{"compound": "In2PBi(110) surface", "space_group": "I-42d, No. 122", "system": "slab thickness = 6.7 Å", "method": "r2SCAN+SOC", "surface energy [J/m2]": 0.5}
{"compound": "AlCr2VB4", "space_group": "Pmmm, No. 47", "method": "HISS", "density of states within about 0.4 eV of the Fermi level [states/eV per atom]": 0.212}
{"compound": "ordered Ta0.75Nb0.25C", "space_group": "R-3m, No. 166", "system": "titanium substituting for tantalum (site 3 of 3), 16.7% Ti doping", "method": "MS1", "density of states within about 0.4 eV of the Fermi level [states/eV per atom]": 0.306}
{"compound": "monoclinic barium bismuth oxide", "space_group": "C2/m, No. 12", "method": "DFT (PBEsol)", "density of states within about 0.4 eV of the Fermi level [states/eV per atom]": 0.072}
{"compound": "RbMnCl3 (rubidium trichloromanganate)", "space_group": "P4/mbm, No. 127", "method": "DFT (r2SCAN)", "remark": "not the ground state", "theoretical band gap [eV]": 2.3}
{"compound": "RhHfAs(010) surface", "space_group": "Pnma, No. 62", "system": "slab thickness = 7.8 Å", "method": "PET-OMAD-S (machine-learned potential)", "surface energy [J/m2]": 1.9}
{"compound": "ordered InP0.5As0.5", "space_group": "Pca21, No. 29", "system": "neutral arsenic antisite on the indium site (next to 1 As and 3 P), supercell size: 32 atoms", "method": "DFT (r2SCAN)", "theoretical widest gap near the Fermi level [eV]": 0.522, "theoretical gap between filled and empty levels [eV]": 0.522}
{"compound": "AlPt2ScCa", "space_group": "I-4m2, No. 119", "system": "neutral hydrogen at an interstitial site, supercell size: 25 atoms", "method": "HSE12", "density of states within about 0.4 eV of the Fermi level [states/eV per atom]": 0.366}